Calculated properties

OFR2 run on ScZrNi2 (#123) finished: density of states N(E) averaged over approximately E_F ± 0.2 eV = 0.919 states/eV per atom, ⟨v_F⟩ = 3.968 10⁵ m/s